Ge4SeS3 (P-1), I_Se center, alloy with ordered site occupancies by r2SCAN+rVV10 -> r_min(I–Ge), charge state q = +1 2.80 Å, I displacement from the ideal lattice site, charge state +1 0.04 Å